Computed values

Formula; Case; Functional; Remark; Result
Ru (hcp) bicrystal with a (33-65) symmetric tilt boundary, rotation axis [1-100]; -; RPBE; "not checked against measurements; the work of separation may be too high; may not be converged"; work of separation 4.29 J/m²
Σ73 (830)[001] symmetric tilt grain boundary in fcc Al; -; GGA-PBEsol; not checked against measurements; work of separation 1.81 J/m²
the Σ29 (423)[11-2] symmetric tilt grain boundary in CsCl-type IrAl; -; RPBE; not checked against measurements; work of separation 2.77 J/m²
bcc W(110)/O (45.8 atoms/nm²)/bcc W(110) interface; stack order bottom → top, close-packed rows ∥; GGA-PBEsol; "the same calculation in r2SCAN missed its lab check; an idealized interface; the parted faces rebuild; a small or negative work is unsure; a lower structure may exist"; work of separation (at the weakest cut) 0.00 J/m²
(110) bcc W/(111) fcc Cu junction incorporating 7 interfacial N atoms per nm² of contact area; stack order bottom → top, 14:18 coincidence-lattice match, strained by at most 1.3%, twist angle 6° between consecutive crystals' close-packed rows; RPBE; "the same calculation in r2SCAN missed its lab check; an idealized interface; a lower structure may exist"; work of separation (at the weakest cut) 1.16 J/m²
the (11-22)[1-100] symmetric tilt grain boundary in hcp Os; -; r²SCAN; not checked against measurements; work of separation 7.27 J/m²
(021) twin grain boundary in monoclinic ZrO2; -; HSE; "not checked against measurements; a lower structure may exist; may depend on the cell's size"; work of separation 2.01 J/m²
Σ99 [1-10](557) symmetrical tilt boundary of an FCC Au bicrystal; -; r²SCAN; "not checked against measurements; a lower structure may exist; the work of separation may be too high; may depend on the cell's size"; work of separation 1.59 J/m²
(-312) twin grain boundary of β-Ga2O3; -; r²SCAN; "not checked against measurements; a lower structure may exist"; work of separation 1.74 J/m²
the (338)[1-10] symmetric tilt grain boundary in C11b WSi2; -; GGA-PBEsol; "not checked against measurements; a lower structure may exist"; work of separation 3.66 J/m²
(20-25) twin boundary of WC-structured MoP; -; r²SCAN; "not checked against measurements; a lower structure may exist; may depend on the cell's size"; work of separation 3.41 J/m²
the (310) twin boundary in MnP-type NiSi; -; r²SCAN; not checked against measurements; work of separation 3.39 J/m²
Σ5 (001) twist grain boundary in rock-salt MgO; -; HSE; "not checked against measurements; the cut leaves faces that lie above the crystal's plain ones"; work of separation 0.96 J/m²
Σ13 (510)[001] symmetric tilt grain boundary in rock-salt TiN; -; r²SCAN; not checked against measurements; work of separation 1.44 J/m²
the Σ5 (001) twist grain boundary in rock-salt TaC; -; r²SCAN; not checked against measurements; work of separation 0.98 J/m²
Σ3 (22-1)/(001)[1-10] asymmetric tilt GB in B1-ZrN; -; GGA-PBEsol; "not checked against measurements; a lower structure may exist; the cut leaves faces that lie above the crystal's plain ones"; work of separation 2.91 J/m²